Simulation summary

DFT (r2SCAN) predicts that CdHgSSe (P63mc, No. 186) has a volume per atom of 27.4 A^3/atom.

PET-MAD-S 1.6 (machine-learned potential) gives Au8ScTa (P4/m, No. 83) a volume per atom of 17.6 A^3/atom.

DFT (r2SCAN) predicts that Ag2BaSiTe4 (I222, No. 23) has a volume per atom of 32.6 A^3/atom.

PET-MAD-S 1.6+D3(BJ) (machine-learned potential) gives AsS2Y (Cm, No. 8) a volume per atom of 26.7 A^3/atom.